Crystal & Symmetry & System & Theory & Remark & Result \\
\hline
aqueous cleavage of the Si-H bond of SiH(SiH3)2-H (a cluster model of silicon) by HF with acetic acid & - & 3 further explicit waters, etchant at 1 mol/L, its parts already together, associative path & ωB97M-V/C-PCM//B3LYP-D4 & this method missed its lab check & Gibbs energy barrier at 25 °C (largest rise from the reactants or any minimum reached first) 102.8 kJ/mol; log10 of the Eyring rate per bond in s⁻¹ (25 °C, 1 mol/L of preassociated etchant) -5.2 \\
am-Ga$_2$O$_3$ & - & O atom (neighbours Ga at 1.84 Å (which has 4 O), Ga at 1.90 Å (4 O), Ga at 2.01 Å (5 O); 3.74 Å from the defect) at interstitial H (charge -1; as H on metal; nearest metals Ga at 1.5 Å, Ga at 1.9 Å, Ga at 2.9 Å, Ga at 3.2 Å and Ga at 3.3 Å) & r2SCAN ΔSCF & not checked against measurements; a learned potential made the glass; usually not the lowest form at this charge; without the cell's charged background, about 0.2 eV higher per unit of positive charge & core-level O 1s binding-energy shift (relative to its element's mean in the defect-free film) -0.01 eV \\
one added water molecule (whole or as two hydroxyls) in amorphous In-Zn oxide (In:Zn = 1:3) & - & at a site beside a void where it rests at charge 0 as two hydroxyls, with O bonded to Zn at 2.00 Å, Zn at 2.02 Å, Zn at 2.04 Å, and O bonded to In at 2.16 Å, Zn at 2.21 Å, Zn at 2.26 Å, Fermi level at the conduction band minimum, against water vapour & HSE06 (relaxed in HSE06) & a learned potential made the glass; not checked against measurements, and a related check on crystals missed; without dispersion; one site in one model & formation energy (charge 0) -0.78 eV \\
Ir1 La1 Si3 & I4mm, tetragonal & r2SCAN structure & r2SCAN + Boltzmann transport with a constant mean free path & not checked against measurements & transverse orbital magnetoresistance Δρ/ρ (averaged over three axes, with field times mean free path at 100 T nm) 0.81 %; transverse orbital magnetoresistance Δρ/ρ (averaged over three axes, with field times mean free path at 1000 T nm) 31 %; longitudinal orbital magnetoresistance Δρ/ρ (averaged over three axes, with field times mean free path at 100 T nm) 0.34 %; longitudinal orbital magnetoresistance Δρ/ρ (averaged over three axes, with field times mean free path at 1000 T nm) 11 % \\
dissociation of adsorbed MoF$_6$ into adsorbed MoF$_5$ and F on Mo(111) & - & - & harmonic transition-state theory on rev-vdW-DF2 & this method missed its lab check on barriers; the saddle is mainly another motion than the bond's breaking & log10 of the forward rate constant in s⁻¹ (200 °C) 10.4; log10 of the forward rate constant in s⁻¹ (300 °C) 10.5; log10 of the forward rate constant in s⁻¹ (400 °C) 10.6; log10 of the backward rate constant in s⁻¹ (300 °C, per site at unit coverages) -8.0; log10 of the reaction probability per collision from the gas (300 °C) 0.0 \\
clean (010) face of orthorhombic NiSi (Pnma, shortest axis b) & - & surface Si atom (bonded to 4 Ni and Si, and to P of the adsorbate; 0.1 Å above the adsorbate-free surface's top heavy atom; one of 2 alike) beside reacted PCl3 (split into Cl2P (on Ni and Si) and Cl (on Si)), coverage 0.89 per nm² & r2SCAN+rVV10 & the thin slab distorts; the surface is metastable, as it has a lower form; other products may be lower & shortest bond length Si-Ni 2.26 Å; longest bond length Si-Ni 2.43 Å; bond length Si-Si 2.46 Å; bond length Si-P (to the adsorbate) 2.34 Å \\
polar Pca2₁ HfO$_2$ with cation-site fractions of 6.25% Y and 6.25% Ta & - & (001) film at +2% biaxial strain, one quasi-random Hf28Y2Ta2O64 cell, single domain, axis 1 the long one and 3 along the polarization as counted from fluorite & r2SCAN+rVV10 & not checked against measurements & piezoelectric constant d33,f of a clamped film (along its normal) -5.97 pm/V \\
low-density a-InGaZnO$_4$ (ρ = 5.24 g/cm³) & - & O atom (bonded to 2 In and 1 Ga at 1.80 to 2.11 Å), defect-free, quenched sample 1 & HSE06 on r2SCAN geometries & such values missed their lab check; a learned potential made the glass & quadrupole coupling C_Q of ¹⁷O 5.49 MHz \\